{"compound": "(-111)-oriented monoclinic HfO2 after surface hydroxylation (2.3 × 10¹⁴ terminal and 2.3 × 10¹⁴ bridging OH groups/cm²)", "system": "surface Hf atom (bonded to 6 O and H; 1.6 Å below the adsorbate-free surface's top heavy atom) beside reacted SiH3Cl (split into SiH3 (on Hf and O) and Cl (on Hf)), surface coverage 0.76 nm⁻²", "method": "r2SCAN on r2SCAN+rVV10 geometries", "remark": "other products may be lower", "Bader charge of Hf (ground state) [e]": 2.62, "Bader charge of Hf (with the core hole, counting its charge) [e]": 2.73}